Calculated properties

PBE+D3 run on α-cristobalite GeO2, neutral interstitial H atom, 24-atom cell, Ge-rich (remark: doubtful: it includes the strain energy of another functional's geometry) finished: defect formation energy = 1.2 eV
PBE run on Li2ZnVO4 (P-6m2, #187), neutral vanadium vacancy, 32-atom cell, from the pure elements finished: defect formation energy = 6.2 eV